Computed values

Compound	Space group	Method	Result
VNiZn2	P4/mmm	r2SCAN meta-GGA	Bader volume averaged over V sites 12.4 Å^3; Bader volume averaged over Ni sites 12.2 Å^3; Bader volume averaged over Zn sites 13.3 Å^3
K2NaInI6	R3	r2SCAN+rVV10	sodium electric field gradient (V_zz) 0.149 ×10²¹ V/m²; sodium electric field gradient (EFG) asymmetry parameter 0.00; Na NQCC (absolute value) 0.374 MHz; max. NQR freq. (Na) 0.187 MHz; indium electric field gradient (V_zz) 0.34 ×10²¹ V/m²; indium electric field gradient (EFG) asymmetry parameter 0.00
Sr3LaFe2Ta2O12	P1	HSE06 hybrid DFT	calculated E_gap 1.03 eV
Yb2GaAsO6	C2/m	r2SCAN meta-GGA	NN As–O separation 1.92 Å; NN Ga–O separation 1.98 Å; NN Yb–O separation 2.30 Å
Ag6Zn5Sn	P2/m	r2SCAN meta-GGA	NN Ag–Zn separation 2.68 Å; NN Zn–Zn separation 2.76 Å; NN Ag–Sn separation 2.86 Å
Pr3Cu2CmO8	P4mm	r2SCAN meta-GGA	net moment of the non-4f electrons 0.00 μB per formula unit
AgNi6S8	R-3	r2SCAN meta-GGA	stiffness matrix element C15 2.3 GPa
Sc5Zn24	I-43m	r2SCAN meta-GGA	average partial charge on scandium by Bader partitioning 1.48 e; average partial charge on zinc by Bader partitioning -0.31 e
Ba4ZnSn	C2/c	r2SCAN meta-GGA	volume dependence of the magnetic moment, ∂ln m/∂ln V -0.44; bulk modulus (K) 13.8 GPa
Pt9CuAl2	P4/mmm	r2SCAN meta-GGA	average partial charge on platinum by Bader partitioning -0.54 e; average partial charge on copper by Bader partitioning 0.48 e; average partial charge on aluminum by Bader partitioning 2.20 e
ordered LaPt2In0.5Al1.5	P-4m2	r2SCAN meta-GGA	enthalpy of formation -1.12 eV/atom
La5Mg3	P4/mmm	r2SCAN meta-GGA	B_0 30 GPa
Ti2NbS6	C2/m	r2SCAN+rVV10	stiffness matrix element C44 40.2 GPa; stiffness matrix element C55 42.1 GPa; stiffness matrix element C66 28.4 GPa; stiffness matrix element C15 18.1 GPa; stiffness matrix element C25 10.4 GPa; stiffness matrix element C35 37.7 GPa
Ba2IrIn6	P-3m1	r2SCAN meta-GGA	Ba 5d PDOS at E_F (states/eV/Ba atom) 0.49; Ir 5d PDOS at E_F (states/eV/Ir atom) 0.65; In 5s PDOS at E_F (states/eV/In atom) 0.049; In 5p PDOS at E_F (states/eV/In atom) 0.41
AgVO2F2	P21/m	r2SCAN meta-GGA	NN V–O separation 1.60 Å; NN V–F separation 1.84 Å; NN Ag–O separation 2.21 Å
BaCu2InS4	I-42m	r2SCAN meta-GGA	Cu NQCC (absolute value) 11.3 MHz; max. NQR freq. (Cu) 5.64 MHz; indium electric field gradient (V_zz) -4.87 ×10²¹ V/m²; indium electric field gradient (EFG) asymmetry parameter 0.00; In NQCC (absolute value) 90.9 MHz; max. NQR freq. (In) 15.2 MHz
Ba3Sn13	Amm2	r2SCAN meta-GGA	Bader volume averaged over Ba sites 28.7 Å^3; Bader volume averaged over Sn sites 32.6 Å^3
Mg9Ge5	R-3	r2SCAN meta-GGA	Bader volume averaged over Mg sites 7.2 Å^3; Bader volume averaged over Ge sites 43.0 Å^3
BaZnAl2	R3m	r2SCAN meta-GGA	unscreened plasma frequency 3.76 eV; root mean square (RMS) electron velocity on the Fermi surface 5.38 ×10⁵ m/s; interconnect figure of merit ρλ 20.6 ×10⁻¹⁶ Ω m²; ω_p,min 2.90 eV; Drude plasma energy (maximum over directions) 4.13 eV; ρλ product along the best axis 17.8 ×10⁻¹⁶ Ω m²
Nb5Ir4Zn	P4/mmm	r2SCAN meta-GGA	interband imaginary permittivity ε″ at 0.5 eV 74; interband imaginary permittivity ε″ at 0.75 eV 41; interband imaginary permittivity ε″ at 1 eV 28; interband imaginary permittivity ε″ at 1.25 eV 14; interband imaginary permittivity ε″ at 1.5 eV 14; interband imaginary permittivity ε″ at 2 eV 26
CsSrTaSe4	P21/m	r2SCAN+rVV10	average partial charge on cesium by Bader partitioning 0.82 e; average partial charge on strontium by Bader partitioning 1.54 e; average partial charge on tantalum by Bader partitioning 1.80 e; average partial charge on selenium by Bader partitioning -1.04 e
Li3SmS3	R-3	r2SCAN meta-GGA	in-plane electron effective mass m*_ab 0.88 m₀; electron effective mass along the c axis 4.9 m₀
La2As4O9	P-1	r2SCAN shifted to the HSE06 gap	long-wavelength index of refraction 1.92; electronic part of the relative permittivity (ε_el) 3.70; 589 nm refractive index 1.97; optical birefringence (λ → ∞) 0.060; refractive-index anisotropy at 589 nm 0.065; Abbe number 30
MgPd4Pt2	C2/m	r2SCAN meta-GGA	interband imaginary permittivity ε″ at 0.5 eV 174; interband imaginary permittivity ε″ at 0.75 eV 94; interband imaginary permittivity ε″ at 1 eV 66; interband imaginary permittivity ε″ at 1.25 eV 47; interband imaginary permittivity ε″ at 1.5 eV 35; interband imaginary permittivity ε″ at 2 eV 20